Within DFT-r2SCAN, the point defect Ta_W (12-fold site) in TiW intermetallic (R3) (site fraction 1/16) is found to have a DOS within ~0.4 eV of EF of 0.960 states/eV per atom.
Ni substituting for Co in B2 CoAl (Pm-3m) (1 in 16) was studied in MS-B86bl, where its DOS within ~0.4 eV of EF equals 0.511 states/eV per atom.
Within r2SCAN+SOC, the point defect Ti_Hf in HfPd2Cu intermetallic (Pmmn) (site fraction 1/8) is found to have a DOS within ~0.4 eV of EF of 0.411 states/eV per atom.
Within optB88-vdW, the point defect Sn_Pt^{0} (site 2 of 4) in Zr2Pt9Sn intermetallic (P4/mmm) (24-atom supercell) is found to have a DOS within ~0.4 eV of EF of 0.530 states/eV per atom.
Within DFT-PBEsol, the point defect Hf_V in 211 MAX phase vanadium aluminum carbide (site fraction 1/16) is found to have a DOS within ~0.4 eV of EF of 0.534 states/eV per atom.
Within DFT-r2SCAN, strontium bismuth arsenide (SrBiAs) (C2/c) (remark: doubtful) is found to have a DOS within ~0.4 eV of EF of 0.324 states/eV per atom.
Within r2SCAN+D3(BJ), the point defect Vac_S^{0} (site 1 of 2) in Pt3S2Se3Te (P3m1) (36-atom supercell) is found to have a DOS within ~0.4 eV of EF of 0.273 states/eV per atom.
ScHfZnIn intermetallic (P4mm) was studied in DFT-HSE06, where its DOS within ~0.4 eV of EF equals 0.464 states/eV per atom.
Ag substituting for Pd in Sc5Pd4Si6 (Immm) (8.33% Ag) was studied in DFT-PBEsol, where its DOS within ~0.4 eV of EF equals 0.332 states/eV per atom.
The point defect Zn_Al (site 2 of 2) in hafnium niobium aluminum carbide (Hf4Nb2Al3C3) (C2/c) (site fraction 1/6) was studied in vdW-DF-cx, where its DOS within ~0.4 eV of EF equals 0.378 states/eV per atom.
The point defect Vac_Pt^{0} (site 3 of 5) in RhPt12In3 intermetallic (P4/mmm) (32-atom supercell) was studied in OFR2, where its DOS within ~0.4 eV of EF equals 0.930 states/eV per atom.
B4CoFe2La2Pt (C222) was studied in r2SCAN+rVV10 (remark: doubtful: the average over energy may be far from the value at the Fermi level itself, and can even change the other way), where its DOS within ~0.4 eV of EF equals 0.432 states/eV per atom.
Within HLE17, the point defect Zr_V (12-fold site) in vanadium molybdenum boride (V3Mo3B4) (C2) (site fraction 1/9) is found to have a DOS within ~0.4 eV of EF of 0.490 states/eV per atom.
Within DFT-r2SCAN, the point defect La_i^{0} in La3Rh4Ga2 intermetallic (C2/m) (27-atom supercell) is found to have a DOS within ~0.4 eV of EF of 0.600 states/eV per atom.
A neutral Ca vacancy in Ca2MgCu2 (P-3m1) (30-atom cell) was studied in DFT-PBEsol, where its DOS within ~0.4 eV of EF equals 0.648 states/eV per atom.
Within DFT-PBEsol, nickel hafnium germanide (Ni6HfGe4) (P-6m2) is found to have a DOS within ~0.4 eV of EF of 0.505 states/eV per atom.
Within BEEF-vdW, Au substituting for Cu (site 1 of 2) in Co7Ag5Cu2 (P3m1) (25% Au) is found to have a DOS within ~0.4 eV of EF of 0.748 states/eV per atom, a spin polarisation in the vicinity of the Fermi level of -60.72 %, a net spin magnetic moment per cell of 23.31 Bohr magnetons and a maximum local spin moment of 1.743 Bohr magnetons.
Within r2SCAN+SOC, the point defect Se_S in S2Te3Y6Zn (C2/m) (site fraction 1/6) is found to have a DOS within ~0.4 eV of EF of 0.390 states/eV per atom.
Ca2Ga4Ge2LaSi2Y (C2/m) was studied in DFT-PBEsol, where its DOS within ~0.4 eV of EF equals 0.362 states/eV per atom and its mixing energy relative to Ca2LaYGa4Si4 and Ca2LaYGa4Ge4 in the C2/m structure equals 3.157 meV per atom.
MgTi5 intermetallic (P-6m2) was studied in DFT-r2SCAN, where its DOS within ~0.4 eV of EF equals 1.074 states/eV per atom.
Within mBEEF, Cd substituting for Al in CoAl2 (P4/mmm) (1 in 16) is found to have a DOS within ~0.4 eV of EF of 0.410 states/eV per atom.
Y5AgIn4 (P4/mmm) was studied in DFT-r2SCAN, where its DOS within ~0.4 eV of EF equals 0.625 states/eV per atom.
Within DFT-r2SCAN, Ge6PbSi (I-4) is found to have a DOS within ~0.4 eV of EF of 0.037 states/eV per atom and a mixing energy relative to SiGe3 and PbGe3 in the I-42d structure of 26.48 meV per atom.
Within optPBE-vdW, the point defect Vac_Cu^{0} in Ag8Cu intermetallic (P-3m1) (36-atom supercell) is found to have a DOS within ~0.4 eV of EF of 0.274 states/eV per atom.
Within DFT-PBEsol, the point defect Zn_Al in strontium titanium aluminum oxide (Sr3TiAl2O9) (P-3m1) (site fraction 1/6) is found to have a DOS within ~0.4 eV of EF of 0.600 states/eV per atom.
vanadium tin sulfide (VSnS4) (P2/c) was studied in DFT-r2SCAN, where its DOS within ~0.4 eV of EF equals 0.225 states/eV per atom, its spin polarisation in the vicinity of the Fermi level equals 91.26 % and its maximum local spin moment equals 1.073 Bohr magnetons.
Within DFT (LDA), PdAu6Cu intermetallic (P4/mmm) is found to have a DOS within ~0.4 eV of EF of 0.313 states/eV per atom.
Within TM, zirconium indium nitride (Zr3InN) (Cmcm) is found to have a DOS within ~0.4 eV of EF of 0.582 states/eV per atom.
Cu substituting for Zn in Ni3ZnC (Pm-3m) (1 in 8) was studied in DFT (LDA), where its DOS within ~0.4 eV of EF equals 0.668 states/eV per atom.
As substituting for Si (6-fold site) in Zr10Si7 (P-31m) (1 in 21) was studied in DFT-HSE06, where its DOS within ~0.4 eV of EF equals 0.426 states/eV per atom.
The point defect H_O in iridium dioxide (Pa-3) (dopant: H, 3.12%) was studied in DFT-HSE06, where its DOS within ~0.4 eV of EF equals 0.495 states/eV per atom.
Cr4Ga intermetallic (I4/m) was studied in DFT-HSE06, where its DOS within ~0.4 eV of EF equals 0.417 states/eV per atom.